Simulation summary

Crystal  Symmetry  System  Method  Remark  Electron effective mass [m_e]
tetragonal SnWO₅  I4mm, #107  -  DFT-PBEsol  doubtful  1.09
Ga2Al3P3As2  Cm  -1.5% biaxial strain in the (100) plane  PBE+D3  -  0.35